Computed values

Compound & Symmetry & System & Method & Remark & Result \\
\hline
quaternary Heusler CrFeCoGe & F-43m & +0.8% biaxial strain in the (001) plane & PBEsol & - & M$_{orb}$ for the most magnetic atomic species -0.007 μ_B; strain energy 0.580 meV atom⁻¹; mean in-plane stress (negative in compression) 0.970 GPa \\
NiCo & No. 51 & at 10 GPa & PBEsol & - & M$_{orb}$ for the most magnetic atomic species 0.065 μ_B \\
NiPd$_{2}$Fe & No. 139 & - & PBEsol & - & M$_{orb}$ for the most magnetic atomic species 0.072 μ_B \\
Al$_{3}$Cr & No. 139 & +1% strain applied along the [001] axis & r2SCAN & not the ground state; doubtful & M$_{orb}$ for the most magnetic atomic species -0.004 μ_B; strain energy 0.892 meV atom⁻¹; axial stress under uniaxial loading (tensile positive) 1.899 GPa \\